Simulation summary

Q: What does HSE06 on r2SCAN+rVV10 geometries give for substitutionally V-doped HfS$_{2}$ (P-3m1, 11.1% of Hf sites, 1.7×10²¹ cm⁻³) (layered bulk, neutral dopants in a periodic supercell, undoped r2SCAN+rVV10 lattice parameters, without SOC) (remark: not checked against measurements)?
A: The shift of the valence band edge on doping (aligned at the host's cores) is 0.037 eV, the spectral weight kept by the valence band edge is 99 %, the share of the valence band edge on V is 0.4 % and the spin splitting of the valence band edge (minority minus majority) is -0.024 eV.

Task: estimate the HSE06 on r2SCAN geometries result for Ge-substituted BP (F-43m, P-site dopant fraction 3.12%, dopant concentration 1.3×10²¹ cm⁻³) (neutral dopants in a periodic supercell, undoped r2SCAN lattice parameters, without SOC) (remark: not checked against measurements).
Answer: shift of the valence band edge on doping (aligned at the host's cores) 0.235 eV, spectral weight kept by the valence band edge 92 %, share of the valence band edge on Ge 5.8 %, shift of the conduction band edge on doping (aligned at the host's cores) 0.074 eV, spectral weight kept by the conduction band edge 99 % and share of the conduction band edge on Ge 1.1 %

Q: What does LAK on r2SCAN geometries give for ZnO (P63mc) with Bi on 1.39% of the Zn sites (5.9×10²⁰ cm⁻³) (periodic array of neutral dopants, at the undoped r2SCAN lattice, no spin-orbit coupling) (remark: not checked against measurements)?
A: The shift of the valence band edge on doping (aligned at the host's cores) is -0.008 eV, the spectral weight kept by the valence band edge is 96 %, the share of the valence band edge on Bi is 0.0 %, the shift of the conduction band edge on doping (aligned at the host's cores) is 0.175 eV, the spectral weight kept by the conduction band edge is 86 % and the share of the conduction band edge on Bi is 3.4 %.

Q: What does LAK on r2SCAN geometries give for H_O-doped cubic SrTiO$_{3}$ (Pm-3m) at 1.23% O-site occupancy (6.2×10^20 cm^-3) (neutral dopants in a periodic supercell, undoped r2SCAN lattice parameters, without SOC) (remark: not checked against measurements)?
A: The shift of the valence band edge on doping (aligned at the host's cores) is -0.046 eV, the spectral weight kept by the valence band edge is 96 %, the share of the valence band edge on H is 0.0 %, the shift of the conduction band edge on doping (aligned at the host's cores) is 0.047 eV, the spectral weight kept by the conduction band edge is 99 % and the share of the conduction band edge on H is 0.0 %.

Task: estimate the TASK on r2SCAN geometries result for InSb (space group F-43m) doped with 4.5×10²⁰ cm⁻³ Y occupying 3.12% of the In sublattice (ordered neutral dopants, r2SCAN+rVV10 lattice parameters of the pristine host, spin-orbit coupling neglected) (remark: not checked against measurements).
Answer: shift of the valence band edge on doping (aligned at the host's cores) -0.066 eV, spectral weight kept by the valence band edge 97 %, share of the valence band edge on Y 2.0 %, shift of the conduction band edge on doping (aligned at the host's cores) 0.089 eV, spectral weight kept by the conduction band edge 91 % and share of the conduction band edge on Y 0.2 %

Q: What does TASK on r2SCAN geometries give for B-substituted R3m InGaZnO$_{4}$ (In-site fraction 6.25%, dopant density 7.7×10²⁰ cm⁻³) (Ga and Zn separated into different layers, periodic neutral dopants, undoped r2SCAN lattice parameters, site sym. 3m, w/o SOC) (remark: not checked against measurements; another form is close in energy, and other methods may prefer it)?
A: The shift of the valence band edge on doping (aligned at the host's cores) is 0.024 eV, the spectral weight kept by the valence band edge is 97 %, the share of the valence band edge on B is 0.0 %, the shift of the conduction band edge on doping (aligned at the host's cores) is -0.006 eV, the spectral weight kept by the conduction band edge is 96 % and the share of the conduction band edge on B is 0.3 %.

Task: estimate the TASK on r2SCAN geometries result for α-Ga2O3 (R-3c) with H on 1.04% of the O sites (6.5×10²⁰ cm⁻³) (periodic array of neutral dopants, at the undoped r2SCAN lattice, no spin-orbit coupling) (remark: not checked against measurements).
Answer: shift of the valence band edge on doping (aligned at the host's cores) -0.017 eV, spectral weight kept by the valence band edge 96 %, share of the valence band edge on H 0.0 %, shift of the conduction band edge on doping (aligned at the host's cores) 0.049 eV, spectral weight kept by the conduction band edge 97 % and share of the conduction band edge on H 0.6 %

Q: What does TASK on r2SCAN geometries give for α-Ga$_{2}$O$_{3}$ (R-3c) with 1.56 at.% of the Ga sublattice occupied by Nb (6.5×10^20 cm^-3) (neutral dopants in a periodic supercell, undoped r2SCAN lattice parameters, without SOC) (remark: not checked against measurements)?
A: The shift of the valence band edge on doping (aligned at the host's cores) is -0.015 eV, the spectral weight kept by the valence band edge is 98 %, the share of the valence band edge on Nb is 0.1 %, the spin splitting of the valence band edge (minority minus majority) is 0.002 eV, the shift of the conduction band edge on doping (aligned at the host's cores) is 0.053 eV and the spectral weight kept by the conduction band edge is 98 %.

Task: estimate the LAK on r2SCAN geometries result for α-Ga$_{2}$O$_{3}$ (R-3c) containing 1.3×10²¹ cm⁻³ substitutional Al on Ga sites (3.12% site fraction) (neutral dopants in a periodic supercell, undoped r2SCAN lattice parameters, without SOC) (remark: not checked against measurements).
Answer: shift of the valence band edge on doping (aligned at the host's cores) 0.009 eV, spectral weight kept by the valence band edge 98 %, share of the valence band edge on Al 0.1 %, shift of the conduction band edge on doping (aligned at the host's cores) 0.036 eV, spectral weight kept by the conduction band edge 100 % and share of the conduction band edge on Al 0.7 %

Q: What does DFT (r2SCAN) give for Ta-doped ZnO (P63mc, 6.25% of Zn sites substituted, 2.6×10²¹ cm⁻³) (neutral-dopant supercell, cell held at the pristine r2SCAN lattice, point symmetry 1 at the site, spin-orbit coupling omitted) (remark: not checked against measurements; the host is distorted throughout the cell; another form is close in energy, and other methods may prefer it; its carriers are neither clearly free nor bound)?
A: The shift of the valence band edge on doping (aligned at the host's cores) is -0.047 eV, the spectral weight kept by the valence band edge is 53 % and the share of the valence band edge on Ta is 0.1 %.

Task: estimate the HSE06 on r2SCAN geometries result for Ge-substituted GaP (F-43m, P-site dopant fraction 6.25%, dopant concentration 1.5×10²¹ cm⁻³) (neutral dopants in a periodic supercell, undoped r2SCAN lattice parameters, without SOC) (remark: not checked against measurements).
Answer: shift of the valence band edge on doping (aligned at the host's cores) 0.336 eV, spectral weight kept by the valence band edge 85 %, share of the valence band edge on Ge 12 %, shift of the conduction band edge on doping (aligned at the host's cores) 0.068 eV, spectral weight kept by the conduction band edge 99 % and share of the conduction band edge on Ge 1.5 %

Task: estimate the TASK on r2SCAN geometries result for S-substituted 3C-SiC (F-43m) at a doping level of 3.0×10²¹ atoms/cm³ (6.25% of Si lattice positions) (neutral impurities periodically arranged on sites of 3m symmetry, undoped crystal's r2SCAN cell dimensions, no spin-orbit interaction) (remark: not checked against measurements; another form is close in energy, and other methods may prefer it).
Answer: shift of the valence band edge on doping (aligned at the host's cores) -0.088 eV, spectral weight kept by the valence band edge 82 % and share of the valence band edge on S 3.5 %

Task: estimate the DFT (r2SCAN) result for heavily Zr-doped GaN (P6₃mc) at a doping level of 6.1×10²⁰ cm⁻³ (1.39% of Ga replaced) (neutral dopants in a periodic supercell, undoped r2SCAN lattice parameters, without SOC) (remark: not checked against measurements).
Answer: shift of the valence band edge on doping (aligned at the host's cores) -0.046 eV, spectral weight kept by the valence band edge 97 %, share of the valence band edge on Zr 0.1 %, shift of the conduction band edge on doping (aligned at the host's cores) -0.006 eV, spectral weight kept by the conduction band edge 98 % and share of the conduction band edge on Zr 0.3 %

Task: estimate the LAK on r2SCAN geometries result for 2H-CdSe (P6₃mc) with Br substituting for 2.78% of the Se, 4.9×10²⁰ cm⁻³ (ordered neutral dopants, r2SCAN+rVV10 lattice parameters of the pristine host, spin-orbit coupling neglected) (remark: not checked against measurements).
Answer: shift of the valence band edge on doping (aligned at the host's cores) -0.033 eV, spectral weight kept by the valence band edge 94 %, share of the valence band edge on Br 0.3 %, shift of the conduction band edge on doping (aligned at the host's cores) -0.051 eV, spectral weight kept by the conduction band edge 99 % and share of the conduction band edge on Br 0.8 %

Q: What does HSE06 on r2SCAN geometries give for O-substituted GaSb (F-43m, Sb-site dopant fraction 6.25%, dopant concentration 1.1×10²¹ cm⁻³) (periodic neutral doping, host r2SCAN-rVV10 lattice, site symmetry 3m, without spin-orbit coupling) (remark: not checked against measurements; another form is close in energy, and other methods may prefer it; its carriers are neither clearly free nor bound)?
A: The shift of the valence band edge on doping (aligned at the host's cores) is -0.193 eV, the spectral weight kept by the valence band edge is 77 % and the share of the valence band edge on O is 1.5 %.

Q: What does LAK on r2SCAN geometries give for GaP (space group F-43m) doped with 7.7×10²⁰ cm⁻³ Sn occupying 3.12% of the Ga sublattice (neutral dopants in a periodic supercell, undoped r2SCAN lattice parameters, without SOC) (remark: not checked against measurements)?
A: The shift of the valence band edge on doping (aligned at the host's cores) is -0.040 eV, the spectral weight kept by the valence band edge is 100 %, the share of the valence band edge on Sn is 0.8 %, the shift of the conduction band edge on doping (aligned at the host's cores) is -0.078 eV, the spectral weight kept by the conduction band edge is 95 % and the share of the conduction band edge on Sn is 7.5 %.

Task: estimate the DFT (r2SCAN) result for heavily silicon-doped InAlP$_{2}$ (P-4m2) with 12.5% aluminum-site substitution (1.4×10²¹ cm⁻³) (ordered alloy, neutral dopants in a periodic supercell, undoped r2SCAN lattice parameters, without SOC) (remark: not checked against measurements).
Answer: shift of the valence band edge on doping (aligned at the host's cores) -0.053 eV, spectral weight kept by the valence band edge 99 %, share of the valence band edge on Si 0.7 %, shift of the conduction band edge on doping (aligned at the host's cores) -0.092 eV, spectral weight kept by the conduction band edge 97 % and share of the conduction band edge on Si 5.4 %

Q: What does HSE06 on r2SCAN geometries give for AlSb (space group F-43m) doped with 5.4×10²⁰ cm⁻³ C occupying 3.12% of the Al sublattice (ordered neutral dopants, r2SCAN+rVV10 lattice parameters of the pristine host, spin-orbit coupling neglected) (remark: not checked against measurements)?
A: The shift of the valence band edge on doping (aligned at the host's cores) is 0.011 eV, the spectral weight kept by the valence band edge is 97 %, the share of the valence band edge on C is 0.6 %, the spin splitting of the valence band edge (minority minus majority) is 0.013 eV, the shift of the conduction band edge on doping (aligned at the host's cores) is -0.005 eV and the spectral weight kept by the conduction band edge is 78 %.